Crystal; Symmetry; Functional; Remark; Result; observed
CsMg4PAs2; P4/mmm; r2SCAN; -; ε(0) 12; -
Au2AgZn; Pm, no. 6; PBEsol; -; "longitudinal wave velocity of the polycrystalline aggregate 3.369 km s⁻¹; polycrystalline transverse sound velocity 1.111 km s⁻¹; elastic Debye temperature θ_D 148.9 K"; -
TiO2; Pmmn; HSE06; -; calculated E_g (direct) 4.756 eV; TiO2 (anatase, I41/amd): smallest direct gap = 3.5 eV
BaNbBiO6; P312; PBEsol; -; "hole eff. mass (directional harmonic avg.) 2.138 m_e; shear modulus (VRH average) 29.87 GPa; modulus of elasticity (Hill average) 79.60 GPa; C11 168.7 GPa; C12 98.83 GPa"; -
LuCdPO; R-3m, no. 166; MACE-MPA-0 (machine-learned potential); -; "shear modulus (VRH average) 42.51 GPa; modulus of elasticity (Hill average) 113.3 GPa; C11 161.2 GPa; C12 80.03 GPa; C13 91.68 GPa; C33 169.5 GPa"; -
YRh2B2C; I4/mmm, no. 139; HSE06; -; calculated band gap E_g 0.0 eV; -
RhCdAuZn3; I4/mmm, no. 139; PET-OMat-S (machine-learned potential); -; "shear modulus (VRH average) 28.22 GPa; modulus of elasticity (Hill average) 77.18 GPa; highest Gamma-point phonon wavenumber of the calculated cell 222.8 1/cm; ΔE_mix vs. P4/mmm RhAu2Zn3 and P4/mmm RhCd2Zn3 -15.01 meV atom⁻¹; Poisson's ratio (Hill) 0.368; longitudinal wave velocity of the polycrystalline aggregate 3.582 km s⁻¹"; -
Zr5VC6; P-3m1, no. 164; PBEsol; -; K_0 246 GPa; -
YScPt4Zn6; Immm, no. 71; r2SCAN+SOC; doubtful: it includes the strain energy of another functional's geometry; E_f -0.7 eV/atom; -
CsRbLi4I6; C2/m; r2SCAN; -; E_f -1.6 eV/atom; -
YAgSSe; R-3m, no. 166; PET-MAD-S 1.6 (machine-learned potential); -; elastic Debye temperature θ_D 190.5 K; -
cesium hydrosulfide; P21/m, no. 11; LDA; -; mean atomic volume 27 Å^3/atom; -
Nb4C3; C2/m, no. 12; HSE06; -; mean atomic volume 12 Å^3/atom; -
NaAgC2; P-6m2; MGGAC; -; calculated band gap E_g 2.6 eV; -
bismuth tantalate; Cm, no. 8; r2SCAN; -; E_f -2.3 eV/atom; -
CsBiSeTe; R3m; PET-MAD-S 1.6 (machine-learned potential); -; "lowest zone-center optical phonon frequency (negative if imaginary) 39.67 1/cm; isotropic average of the lattice thermal conductivity tensor at 300 K 0.948 W m⁻¹ K⁻¹; κ_L perpendicular to c at 300 K 0.959 W m⁻¹ K⁻¹; lattice thermal conductivity in the c direction at 300 K 0.927 W m⁻¹ K⁻¹; isotopically pure lattice thermal conductivity κ_pure at 300 K, averaged over x, y and z 0.949 W m⁻¹ K⁻¹"; -